Calculated properties

PBE0@PBE run on 4H-SiC, uniaxial [11̄00] strain of +2.4% finished: computed energy band gap = 3.67 eV [experiment: unstrained SiC (4H, P63mc): band gap 3.1 eV (298 K)]